Calculations on SrAlBO4 (No. 9) with HSE06 yield a net moment of 0.0 μB per atom.
With r²SCAN, we obtain for HfIrAs (hafnium iridium arsenide) (No. 186) a net moment of 0.0 μB per atom.
With r2SCAN+rVV10, we obtain for SrCd2I6 (strontium cadmium iodide) (No. 164) a net moment of 0.0 μB per atom.
Calculations on InMo3S3 (P63/m) with r²SCAN yield a net moment of 0.0 μB per atom.
Calculations on YNiB (P63/mmc) with PBE yield a net moment of 0.0 μB per atom.
With r²SCAN, we obtain for ThIrSi (thorium iridium silicide) (No. 109) a net moment of 0.0 μB per atom.
Calculations on CsTa3O6(SeO3)2 (P-3m1) with r²SCAN yield a net moment of 0.0 μB per atom.
With LDA, we obtain for Lu3FeOs5 intermetallic (No. 166) a net moment of 0.0 μB per atom.
With HSE06, we obtain for Rb2LiLuF6 (rubidium lithium lutetium fluoride) (No. 186) a net moment of 0.0 μB per atom.
Calculations on K3NbTe2S2 (No. 42) with r2SCAN+rVV10 yield a net moment of 0.0 μB per atom.
Calculations on ZnMn2O3 (zinc manganese oxide) (No. 164) with r²SCAN yield a net moment of 0.0 μB per atom.
Calculations on Zn3Ga2Te2O12 (No. 1) with r²SCAN yield a net moment of 0.0 μB per atom.
Calculations on MnICl (No. 25) with r2SCAN+U yield a net moment of 0.0 μB per atom.
Calculations on AgCoF3 (silver cobalt fluoride) (No. 15) with r2SCAN+U yield a net moment of 0.0 μB per atom.
With r²SCAN, we obtain for Ce2CrMoO6 (P21/c) a net moment of 0.2 μB per atom.
With r²SCAN, we obtain for Sm3Pt7Sb4 (samarium platinum antimonide) (No. 12) (remark: 4f moments left out) a net moment of 0.0 μB per atom.